{"compound": "polar o-phase (Pca21) HfO2 (100) film with 6 layers of metal ions and vacuum on both sides", "system": "polar axis c, 1×2 cell, bare, doped with 1 Al for Hf and 1 interstitial H per 51 Å² cell, dopants in the middle layers", "method": "r2SCAN+rVV10", "remark": "not checked against measurements; the doped film is only metastable", "⟨ECoN⟩ of Al": 6.0, "mean Al–ligand bond length [Å]": 1.931, "mean net atomic charge of Al from Bader analysis [e]": 2.52, "smallest Al-to-H distance r_min [Å]": 2.24, "mean per-bond change in bond vector at large distances from the dopants [Å]": 0.04}